Simulation summary

Crystal; System; Theory; Remark; Result
Cl-terminated Si(100)-(2×1) (one Cl per dimer atom); etch step (*Si)2(*SiCl)Si• + Cl2(g) → (*Si)2(*SiCl)SiCl + Cl(g) (the dangling bond taking Cl from Cl2), in-plane cell area of 1.18 nm²; HSE06-D3(BJ)//r²SCAN+rVV10; "this method missed its lab check on barriers; a higher saddle may lie on the way; its electronic state is in doubt; semilocal DFT tends to lower or remove radicals' barriers; without the halogen atom's spin-orbit coupling"; ΔE_TS vs. isolated reactants 0.03 eV
O vacancy filled by one H in amorphous In-Hf-Zn oxide, In:Hf:Zn atomic ratio 3:1:2; avg. over sites; DD-PBE0; "a learned potential made the glass; not checked against measurements"; "reaction energy per H atom for vacancy filling by H2 gas (negative if favourable), vacancy charge 0 empty and +1 filled, E_F at the conduction band minimum -0.02 eV; reaction energy per H atom for vacancy filling by H2 gas (negative if favourable), vacancy charge +2 empty and +1 filled, E_F at the conduction band minimum -0.78 eV"